Computed values

* Hf3S4Se2, Zr substituting for Hf (next to 5 S and 1 Se) in a sheet, 1 in 9: HSE06@PBE CBM depth below vacuum 4.61 eV